According to r2SCAN+rVV10, the reaction N-Zr(NH2)2(NMe2)* + NH3 → N-Zr(NH2)3* + HNMe2 (co-reactant's ligand exchange; following N-H* + Zr(NMe2)4 → N-Zr(NMe2)3* + HNMe2 and then N-Zr(NMe2)3* + NH3 → N-Zr(NH2)(NMe2)2* + HNMe2 and then N-Zr(NH2)(NMe2)2* + NH3 → N-Zr(NH2)2(NMe2)* + HNMe2; the grafted Zr is bonded to one N, one NH and one NH2 of the surface) on β-Si3N4(0001) with respective NH2 and NH surface densities of 6.0 and 6.0 nm⁻² (cell area 1.50 nm²) (remark: charges from the smooth valence density) has a Bader charge on the reacting Zr atom in the transition state of 2.49 e and a Bader charge on the reacting H atom in the transition state of 0.49 e.
At the r2SCAN+rVV10 level, the ligand transfer F* + SnCl4 → Cl* + SnFCl3, which hands Cl to a top Zr atom (originally bonded to 6 F) on β-ZrF4 (-111) facet (1.80 nm² supercell) (remark: the saddle may be that of another motion) shows a Bader charge of the reacting Zr atom at the transition state of 2.82 e, a Bader charge of the reacting F atom at the transition state of -0.74 e, a Bader charge of the reacting Sn atom at the transition state of 2.24 e and a Bader charge of the reacting Cl atom at the transition state of -0.60 e.